DFT results

Within Boltzmann equation in PET-MAD, on a structure that the potential relaxed and DFT didn't, CaMg2Sb2 in P-3m1, trigonal (temperature: 300, grain: 50) is found to have a coherence fraction κC/κL at 300 K (MLIP, BTE) of 1 %, a Γ_4ph/Γ_total of heat-carrying modes (300 K, BTE, ML potential) of 9 %, a cutoff MFP giving half of the total lattice thermal conductivity at 300 K by the BTE with a machine-learned force field of 43.5 nm and a mean LTC in 50 nm grains at 300 K from Boltzmann transport calculations using a machine-learned force field of 2.45 W m⁻¹ K⁻¹.

Within Boltzmann equation in PET-OMat, on a structure that the potential relaxed and DFT didn't, K2Ni2PdTe4 in Fddd, orthorhombic (temperature: 300) is found to have a coherence fraction κC/κL at 300 K (MLIP, BTE) of 19 %, a Γ_4ph/Γ_total of heat-carrying modes (300 K, BTE, ML potential) of 17 % and a cutoff MFP giving half of the total lattice thermal conductivity at 300 K by the BTE with a machine-learned force field of 7.2 nm.

Within Boltzmann equation in PET-MAD, on a structure that the potential relaxed and DFT didn't, RbTaP2O8 in R-3, rhombohedral (temperature: 300) is found to have a coherence fraction κC/κL at 300 K (MLIP, BTE) of 14 %, a Γ_4ph/Γ_total of heat-carrying modes (300 K, BTE, ML potential) of 16 % and a cutoff MFP giving half of the total lattice thermal conductivity at 300 K by the BTE with a machine-learned force field of 5.6 nm.

BaB2S4 in Cccm (temperature: 300) was studied in Boltzmann equation in PET-MAD, on a structure that the potential relaxed and DFT didn't, where its coherence fraction κC/κL at 300 K (MLIP, BTE) equals 2 %, its Γ_4ph/Γ_total of heat-carrying modes (300 K, BTE, ML potential) equals 4 % and its cutoff MFP giving half of the total lattice thermal conductivity at 300 K by the BTE with a machine-learned force field equals 22.4 nm.

YBO3 (yttrium orthoborate) in C2/c, monoclinic (temperature: 300) was studied in Boltzmann equation in PET-MAD, on a structure that the potential relaxed and DFT didn't, where its coherence fraction κC/κL at 300 K (MLIP, BTE) equals 7 %, its Γ_4ph/Γ_total of heat-carrying modes (300 K, BTE, ML potential) equals 4 % and its cutoff MFP giving half of the total lattice thermal conductivity at 300 K by the BTE with a machine-learned force field equals 49.7 nm.

RbScCl2F2 in P4/mmm, tetragonal (temperature: 300) was studied in Boltzmann equation in PET-MAD, on a structure that the potential relaxed and DFT didn't, where its coherence fraction κC/κL at 300 K (MLIP, BTE) equals 10 %, its Γ_4ph/Γ_total of heat-carrying modes (300 K, BTE, ML potential) equals 15 % and its cutoff MFP giving half of the total lattice thermal conductivity at 300 K by the BTE with a machine-learned force field equals 3.3 nm.

Within Boltzmann equation in PET-MAD, on a structure that the potential relaxed and DFT didn't, KTa(BO3)2 in R-3, rhombohedral (temperature: 300) is found to have a coherence fraction κC/κL at 300 K (MLIP, BTE) of 12 %, a Γ_4ph/Γ_total of heat-carrying modes (300 K, BTE, ML potential) of 14 % and a cutoff MFP giving half of the total lattice thermal conductivity at 300 K by the BTE with a machine-learned force field of 9.2 nm.

Within Boltzmann equation in PET-MAD, on a structure that the potential relaxed and DFT didn't, K3Ca2Sb3 in I4cm, tetragonal (temperature: 300) is found to have a coherence fraction κC/κL at 300 K (MLIP, BTE) of 26 %, a Γ_4ph/Γ_total of heat-carrying modes (300 K, BTE, ML potential) of 12 % and a cutoff MFP giving half of the total lattice thermal conductivity at 300 K by the BTE with a machine-learned force field of 13.0 nm.

Within Boltzmann equation in PET-OMat, on a structure that the potential relaxed and DFT didn't, CeThN2Te in P4/mmm, tetragonal (temperature: 300) is found to have a coherence fraction κC/κL at 300 K (MLIP, BTE) of 1 %, a Γ_4ph/Γ_total of heat-carrying modes (300 K, BTE, ML potential) of 14 % and a cutoff MFP giving half of the total lattice thermal conductivity at 300 K by the BTE with a machine-learned force field of 22.1 nm.

Within Boltzmann equation in PET-MAD, on a structure that the potential relaxed and DFT didn't, NaLi4CuN2 in Imm2, orthorhombic (temperature: 300) is found to have a coherence fraction κC/κL at 300 K (MLIP, BTE) of 17 %, a Γ_4ph/Γ_total of heat-carrying modes (300 K, BTE, ML potential) of 17 % and a cutoff MFP giving half of the total lattice thermal conductivity at 300 K by the BTE with a machine-learned force field of 3.8 nm.

Within Boltzmann equation in PET-MAD, on a structure that the potential relaxed and DFT didn't, rocksaline MgWN2 (temperature: 300) is found to have a coherence fraction κC/κL at 300 K (MLIP, BTE) of 0.0 %, a Γ_4ph/Γ_total of heat-carrying modes (300 K, BTE, ML potential) of 5 % and a cutoff MFP giving half of the total lattice thermal conductivity at 300 K by the BTE with a machine-learned force field of 100.3 nm.

Cs2UO4 (caesium uranate) in I4/mmm, tetragonal (temperature: 300) was studied in Boltzmann equation in PET-OMat, on a structure that the potential relaxed and DFT didn't, where its coherence fraction κC/κL at 300 K (MLIP, BTE) equals 6 %, its Γ_4ph/Γ_total of heat-carrying modes (300 K, BTE, ML potential) equals 12 % and its cutoff MFP giving half of the total lattice thermal conductivity at 300 K by the BTE with a machine-learned force field equals 9.9 nm.

Within Boltzmann equation in PET-MAD, on a structure that the potential relaxed and DFT didn't, CsTa(BO3)2 in R-3m, rhombohedral (temperature: 300) is found to have a coherence fraction κC/κL at 300 K (MLIP, BTE) of 18 %, a Γ_4ph/Γ_total of heat-carrying modes (300 K, BTE, ML potential) of 23 % and a cutoff MFP giving half of the total lattice thermal conductivity at 300 K by the BTE with a machine-learned force field of 2.9 nm.

titanium(IV) oxide-II (temperature: 300) was studied in Boltzmann equation in PET-MAD, on a structure that the potential relaxed and DFT didn't, where its coherence fraction κC/κL at 300 K (MLIP, BTE) equals 14 %, its Γ_4ph/Γ_total of heat-carrying modes (300 K, BTE, ML potential) equals 9 % and its cutoff MFP giving half of the total lattice thermal conductivity at 300 K by the BTE with a machine-learned force field equals 12.2 nm.

3R-CuRhO2 (temperature: 300) was studied in Boltzmann equation in PET-MAD, on a structure that the potential relaxed and DFT didn't, where its coherence fraction κC/κL at 300 K (MLIP, BTE) equals 0.0 %, its Γ_4ph/Γ_total of heat-carrying modes (300 K, BTE, ML potential) equals 25 % and its cutoff MFP giving half of the total lattice thermal conductivity at 300 K by the BTE with a machine-learned force field equals 56.5 nm.

BaZrTe3 in Pnma (temperature: 300) was studied in Boltzmann equation in PET-MAD, on a structure that the potential relaxed and DFT didn't, where its coherence fraction κC/κL at 300 K (MLIP, BTE) equals 32 %, its Γ_4ph/Γ_total of heat-carrying modes (300 K, BTE, ML potential) equals 11 % and its cutoff MFP giving half of the total lattice thermal conductivity at 300 K by the BTE with a machine-learned force field equals 3.5 nm.

LiGaF3 in P-31m (temperature: 300) was studied in Boltzmann equation in PET-MAD, on a structure that the potential relaxed and DFT didn't, where its coherence fraction κC/κL at 300 K (MLIP, BTE) equals 8 %, its Γ_4ph/Γ_total of heat-carrying modes (300 K, BTE, ML potential) equals 8 % and its cutoff MFP giving half of the total lattice thermal conductivity at 300 K by the BTE with a machine-learned force field equals 20.4 nm.

Li2B2Se5 in Cmcm, orthorhombic (temperature: 300) was studied in Boltzmann equation in PET-MAD, on a structure that the potential relaxed and DFT didn't, where its coherence fraction κC/κL at 300 K (MLIP, BTE) equals 9 %, its Γ_4ph/Γ_total of heat-carrying modes (300 K, BTE, ML potential) equals 11 % and its cutoff MFP giving half of the total lattice thermal conductivity at 300 K by the BTE with a machine-learned force field equals 18.0 nm.

Within Boltzmann equation in PET-MAD, on a structure that the potential relaxed and DFT didn't, K3AgO2 in Ibam (temperature: 300) is found to have a coherence fraction κC/κL at 300 K (MLIP, BTE) of 20 %, a Γ_4ph/Γ_total of heat-carrying modes (300 K, BTE, ML potential) of 14 % and a cutoff MFP giving half of the total lattice thermal conductivity at 300 K by the BTE with a machine-learned force field of 3.6 nm.

Within Boltzmann equation in PET-MAD, on a structure that the potential relaxed and DFT didn't, LiSrAs in P-6m2, hexagonal (temperature: 300, grain: 50) is found to have a coherence fraction κC/κL at 300 K (MLIP, BTE) of 1 %, a Γ_4ph/Γ_total of heat-carrying modes (300 K, BTE, ML potential) of 29 %, a cutoff MFP giving half of the total lattice thermal conductivity at 300 K by the BTE with a machine-learned force field of 14.0 nm, a lattice thermal conductivity κa at 300 K (Boltzmann transport, ML potential) of 3.70 W m⁻¹ K⁻¹, a κL along b at 300 K (BTE, MLIP) of 3.70 W m⁻¹ K⁻¹ and a κL along c at 300 K (MLIP-BTE) of 4.35 W m⁻¹ K⁻¹.

Within Boltzmann equation in PET-MAD, on a structure that the potential relaxed and DFT didn't, AlZrF7 in Cmme (temperature: 300) is found to have a coherence fraction κC/κL at 300 K (MLIP, BTE) of 12 %, a Γ_4ph/Γ_total of heat-carrying modes (300 K, BTE, ML potential) of 9 % and a cutoff MFP giving half of the total lattice thermal conductivity at 300 K by the BTE with a machine-learned force field of 12.4 nm.

Within Boltzmann equation in PET-MAD, on a structure that the potential relaxed and DFT didn't, Be3WN4 in P-43m, cubic (temperature: 300) is found to have a coherence fraction κC/κL at 300 K (MLIP, BTE) of 1 %, a Γ_4ph/Γ_total of heat-carrying modes (300 K, BTE, ML potential) of 4 % and a cutoff MFP giving half of the total lattice thermal conductivity at 300 K by the BTE with a machine-learned force field of 152.9 nm.

Ce3N4 in R-3m (temperature: 300) was studied in Boltzmann equation in PET-OMat, on a structure that the potential relaxed and DFT didn't, where its coherence fraction κC/κL at 300 K (MLIP, BTE) equals 10 %, its Γ_4ph/Γ_total of heat-carrying modes (300 K, BTE, ML potential) equals 8 % and its cutoff MFP giving half of the total lattice thermal conductivity at 300 K by the BTE with a machine-learned force field equals 15.9 nm.

SrBeF4 in I41/a (temperature: 300) was studied in Boltzmann equation in PET-MAD, on a structure that the potential relaxed and DFT didn't, where its coherence fraction κC/κL at 300 K (MLIP, BTE) equals 13 %, its Γ_4ph/Γ_total of heat-carrying modes (300 K, BTE, ML potential) equals 10 % and its cutoff MFP giving half of the total lattice thermal conductivity at 300 K by the BTE with a machine-learned force field equals 8.9 nm.